Simulation summary

[ωB97M-V//PBE0-D3(BJ)] gas-phase reaction GeH3Cl → GeH2 + HCl (remark: not checked against measurements): enthalpy of activation at 298 K (one step) = 226.3 kJ mol⁻¹, one-step activation free energy at 298 K and 1 bar = 222 kJ mol⁻¹, one-step activation free energy at 500 K and 1 bar = 218 kJ mol⁻¹, one-step activation free energy at 700 K and 1 bar = 215 kJ mol⁻¹
[PW6B95-D3(BJ)//ωB97X-D3(BJ)] gas-phase reaction Co(CH2CHCH2)(CO)3 + CH3OH → Co(CH3O)(CO)3 + CH3CHCH2 (remark: the same calculation in ωB97M-V missed its lab check on activation energies): activation enthalpy at 298 K relative to the separated reactants on the singlet surface = 97.2 kJ mol⁻¹
[ωB97M-V//ωB97X-D3(BJ) (ωB97X-V for some structures)] the gas-phase reaction MoCl5 + SiH3NHSiH3 → Mo(N(SiH3)2)Cl4 + HCl, second reactant: a molecular model of an imide bridge; surface modeled: silicon nitride (remark: not checked against measurements): enthalpic barrier at 298 K from infinitely separated reactants along the doublet reaction path = 30.0 kJ mol⁻¹
[PBE0-D3(BJ)] the gas-phase reaction AlMeCl2 + HF → AlFCl2 + CH4 (remark: not checked against measurements; the reactants first form a complex; the barrier from the reactants' complex may be much higher): ΔH‡ (298 K), one step, relative to separated reactants = -23.2 kJ mol⁻¹, S(TS) − ΣS(separated reactants) at 298 K and 1 bar, one step = -144 J/(mol K)
[PW6B95-D3(BJ)//ωB97X-D3(BJ)] vapor-phase addition reaction between Nb((CH3)3CN)(N(CH3)2)3 and SiH4 that yields Nb((CH3)3CNH)(N(CH3)2)3(SiH3) (remark: not checked against measurements): activation enthalpy at 298 K relative to the separated reactants on the singlet surface = 121.4 kJ mol⁻¹
[ωB97M-V//PBE0-D3(BJ)] gas-phase reaction Ti(NEtMe)4 + H2S → Ti(NEtMe)3(SH) + HNEtMe (remark: not checked against measurements; a lower saddle may have been missed; the barrier from the reactants' complex may be much higher): ΔH‡ (298 K), one step, relative to separated reactants = 10.0 kJ mol⁻¹, Gibbs free energy of activation at 298 K and 1 bar (one step, relative to separated reactants) = 60 kJ mol⁻¹, Gibbs free energy of activation at 500 K and 1 bar (one step, relative to separated reactants) = 94 kJ mol⁻¹, Gibbs free energy of activation at 700 K and 1 bar (one step, relative to separated reactants) = 128 kJ mol⁻¹
[ωB97M(2)//PBE0-D3(BJ)] gas-phase reaction In(NMe2)3 + NH3 → In(NH2)(NMe2)2 + HNMe2 (remark: not checked against measurements; the saddle lies below the separated products; the reactants first form a complex; the barrier from the reactants' complex may be much higher): ΔH‡ (298 K), one step, relative to separated reactants = -19.1 kJ mol⁻¹
[r²SCAN-D4//ωB97X-D3(BJ)] gas-phase formation of WHCl5 and SiCl(CH3)3 from WCl6 and SiH(CH3)3 via ligand exchange (remark: not checked against measurements; part of the path wasn't followed, so the barrier may be higher): activation enthalpy at 298 K relative to the separated reactants on the singlet surface = 67.5 kJ mol⁻¹
[PBE0-D3(BJ)] gas-phase reaction cod → cyclo[CH2CHCHCH2CHCHCHCH] + H2, cod: 1,5-cyclooctadiene (remark: the same calculation in ωB97M-V missed its lab check on main-group barriers): activation enthalpy at 298 K (one step) = 266.1 kJ mol⁻¹, Eyring activation entropy at 298 K and 1 bar (single step) = -10 J/(mol K)
[r²SCAN-D4//PBE0-D3(BJ)] the gas-phase reaction Ti(NMe2)4 + H2S → Ti(NMe2)3(SH) + HNMe2 (remark: not checked against measurements; the barrier from the reactants' complex may be much higher): ΔH‡ (298 K), one step, relative to separated reactants = -12.6 kJ mol⁻¹
[PBE0-D3(BJ)//ωB97X-D3(BJ)] gas-phase reaction SiH2Cl2 + HI → SiH2ClI + HCl (remark: the same calculation in ωB97M-V missed its lab check on activation energies): activation enthalpy at 298 K relative to the separated reactants on the singlet surface = 132.8 kJ mol⁻¹
[ωB97M-V//PBE0-D3(BJ)] gas-phase reaction AlH3(NEtMe2) + H2O → AlH2(OH)(NEtMe2) + H2 (remark: not checked against measurements; the barrier from the reactants' complex may be much higher): ΔH‡ (298 K), one step, relative to separated reactants = 32.1 kJ mol⁻¹, Gibbs free energy of activation at 298 K and 1 bar (one step, relative to separated reactants) = 78 kJ mol⁻¹, Gibbs free energy of activation at 500 K and 1 bar (one step, relative to separated reactants) = 110 kJ mol⁻¹, Gibbs free energy of activation at 700 K and 1 bar (one step, relative to separated reactants) = 142 kJ mol⁻¹
[r²SCAN-D4//ωB97X-D3(BJ)] gas-phase reaction HfCp2Cl2 + cyclo[NHSiH2NHSiH2] → Hf(cyclo[NSiH2NHSiH2])CpCl2 + CpH, second reactant: a molecular model of a silazane ring of two Si; surface modeled: silicon nitride (remark: not checked against measurements; a structure keeps a stray imaginary mode): activation enthalpy at 298 K relative to the separated reactants on the singlet surface = 100.4 kJ mol⁻¹
[ωB97M-V] gas-phase reaction Hf(MeCp)Et3 → Hf(MeCp)HEt2 + C2H4 (remark: not checked against measurements; the saddle lies below the separated products): enthalpy of activation at 298 K (one step) = 107.1 kJ mol⁻¹, one-step activation free energy at 298 K and 1 bar = 120 kJ mol⁻¹, one-step activation free energy at 500 K and 1 bar = 125 kJ mol⁻¹, one-step activation free energy at 700 K and 1 bar = 129 kJ mol⁻¹, entropy change from reactants to transition state at 298 K and 1 bar, one step = -42 J/(mol K)
[r²SCAN-D4//ωB97X-D3(BJ)] the gas-phase ligand exchange MoCl5 + SiH(CH3)3 → MoHCl4 + SiCl(CH3)3 (remark: not checked against measurements): enthalpic barrier at 298 K from infinitely separated reactants along the doublet reaction path = 19.2 kJ mol⁻¹
[PW6B95-D3(BJ)//ωB97X-D3(BJ)] the gas-phase insertion Pt(CH3)2(cod) + SiF2 → Pt(SiF2CH3)(CH3)(cod), cod: 1,5-cyclooctadiene (remark: the same calculation in ωB97M-V missed its lab check on activation energies): activation enthalpy at 298 K relative to the separated reactants on the singlet surface = -35.5 kJ mol⁻¹